First-principles data

With RPBE//rev-vdW-DF2, we obtain for the reaction SiH4* + Cl* → SiH3* + HCl* on Ni-terminated δ-Ni2Si(100) (axes b < a < c) precovered with 5.7 Cl per nm² (in-plane cell area 1.05 nm²) (remark: an adsorbed state may be short-lived; the barrier may be too high, as the path starts above the reactants' lowest state) an activation barrier for the back reaction starting from separately adsorbed products of 1.34 eV.